formula	symmetry	case	theory	H binding energy (one added atom) [eV]	effective volume of one added hydrogen atom [Å³]	difference in total cell magnetic moment (with minus without one interstitial H atom) [μ_B]
FeB4O7	#43	H_i defect	r²SCAN+U	-2.44	6.2	-1